Simulation summary

| formula | symmetry | case | functional | remark | result |
|---|---|---|---|---|---|
| Si(NCO)2⁺ → Si(NCO)⁺ + NCO (gas phase) | - | - | ωB97M-V//ωB97X-D3(BJ) | not checked against measurements | dissociation energy D_0 2.36 eV |
| fluorinated (111) facet of bixbyite Y2O3 carrying 3.1 F per square nanometre | - | ligand transfer F* + SiCl2(CH3)2 → Cl* + SiFCl(CH3)2, which hands Cl to a top Y atom (originally bonded to 3 O and 3 F), simulation cell with a 1.94 nm² cross-section parallel to the surface | r2SCAN+rVV10 | - | length of the newly formed Cl-Y bond in the product 2.78 Å |
| Al0.75Sc0.25N:La (8.33 cat%), layered hexagonal structure with the layers fixed flat | - | pinned to the wurtzite polymorph's (0001) surface mesh, biaxial in-plane strain of +3%, cation disorder from a single Al32Sc12La4N48 SQS | r²SCAN | not checked against measurements | ΔE relative to the wurtzite film 183.5 meV per formula unit |
| third saddle point along the reaction coordinate for Ge–O cleavage by HF2⁻ in water (GeO2 modeled as a GeCl2(OH)-OGeH3 cluster) | - | 3 further explicit waters, etchant at 1 mol/L, associative path; at this point: Ge-O breaks | B3LYP-D4/C-PCM | - | Ge–O(leaving group) distance 2.900 Å; magnitude of the imaginary wavenumber 47 cm⁻¹ |
| elementary step MoO2Br2* + SiCl3* → MoO2Br* + SiBrCl3* on Si-terminated tetragonal MoSi2(112) | - | - | harmonic transition-state theory on optB88-vdW//rev-vdW-DF2 | the same calculation in rev-vdW-DF2 missed its lab check on barriers; further bonds break past the saddle | log₁₀(k_1/s⁻¹), forward step, per site with θ = 1 for each adsorbed reactant, T = 200 °C 4.0; log₁₀(k_1/s⁻¹), forward step, per site with θ = 1 for each adsorbed reactant, T = 300 °C 5.5; log₁₀(k_1/s⁻¹), forward step, per site with θ = 1 for each adsorbed reactant, T = 400 °C 6.6 |
| gaseous V(CF3)Cl2 | - | name: dichloro(trifluoromethyl)vanadium | ωB97M-V//ωB97X-D3(BJ) | not checked against measurements | EA_ad 3.25 eV |
| gas-phase bond fission (COF)2 → 2 FCO | - | parent molecule: oxalyl fluoride | ωB97M-V//ωB97X-D3(BJ) | not checked against measurements | BDE(0 K) 3.70 eV |
| 4H-SiC | P63mc, no. 186 | W_i, 4H polytype, charge state +3, S = 1/2, approximately Cs symmetry | r2SCAN on HSE06 geometries | - | spin population summed over all C atoms 0.45 electrons; spin population summed over all Si atoms 0.15 electrons; spin population summed over all W atoms 0.39 electrons |